Calculations on K2Li2SnTe4 (Fmm2) with PBEsol yield a bulk modulus B0 of 18 GPa.